First-principles data

PBEsol on HSE06 geometries run on IGZO (space group P2/m, No. 10), Zn-on-Ga antisite adjacent to a Zn-on-Ga antisite, Ga and Zn ordered in rows, charge -1, spin 1/2, about Cs symmetry finished: net unpaired spin on all gallium atoms combined = 0.00 electrons, net unpaired spin on all indium atoms combined = 0.00 electrons, net unpaired spin on all oxygen atoms combined = 0.90 electrons, net unpaired spin on all zinc atoms combined = 0.11 electrons
DD-PBE0 on HSE06 geometries run on wurtzite GaN (space group P63mc), N on Ga's site, charge -1, spin 1/2, about Cs symmetry finished: net unpaired spin on all gallium atoms combined = 0.09 electrons, net unpaired spin on all nitrogen atoms combined = 0.91 electrons